First-principles data

We ran PBEsol + Landauer transport on the boron-containing Σ = 13 (510)[001] symmetrical tilt boundary in body-centred cubic Mo (interstitial solute, N/A = 3.95 nm⁻²) (remark: the same calculation in r2SCAN missed its lab check on pure metals' clean boundaries; may not be converged) and found that its solute-induced increase in specific grain boundary resistance is 0.093 fΩ m², its specific resistance is 0.653 fΩ m², its mean electron reflection probability is 45.4 % and its Landauer conductance per unit area is 0.6949 ×10¹⁵ S/m².
We ran LAK + Landauer transport on the hcp Ru (10-11)[1-210] symmetrical tilt grain boundary containing Ag (replacing Ru, 7.6 solute atoms per nm²) (remark: the same calculation in r2SCAN missed its lab check on pure metals' clean boundaries; may not be converged) and found that its solute-induced increase in specific grain boundary resistance is 0.386 fΩ m², its specific resistance is 0.674 fΩ m², its mean electron reflection probability is 52.3 % and its Landauer conductance per unit area is 0.7763 ×10¹⁵ S/m².
When interstitial S at the asymmetric 52.2° grain boundary (3 -4 0)/(2 -11 10) (Σ75) in fcc Cu (site ranked 57 of 62 from the most stable by a learned potential, 1.04 solute atoms per nm²) is calculated with LAK + Landauer transport (remark: the same calculation in r2SCAN missed its lab check on pure metals' clean boundaries; it moved off that site as it relaxed; may depend on the cell's size; may not be converged), the solute-induced increase in specific grain boundary resistance is 0.102 fΩ m², the specific resistance is 0.304 fΩ m², the mean electron reflection probability is 26.2 % and the Landauer conductance per unit area is 0.8612 ×10¹⁵ S/m².
When Σ3 (111)[1-10] symmetric tilt grain boundary of CsCl-structured NiAl with H in interstitial sites (solute concentration per unit boundary area: 1.76 nm⁻²) is calculated with LAK + Landauer transport (remark: the same calculation in r2SCAN missed its lab check on pure metals' clean boundaries; may not be converged), the solute-induced increase in specific grain boundary resistance is 0.004 fΩ m², the specific resistance is 0.722 fΩ m², the mean electron reflection probability is 43.8 % and the Landauer conductance per unit area is 0.6062 ×10¹⁵ S/m².